Simulation summary

| Crystal | Space group | System | Method | Exfoliation energy in HSE06+MBD-FI [meV/Å²] |
|---|---|---|---|---|
| GaAlTeSe | P63mc | scheme: MBD-FI, parts: layers | HSE06+MBD-FI (on r²SCAN+D4's structures, with its gain from restacking) | 12.0 |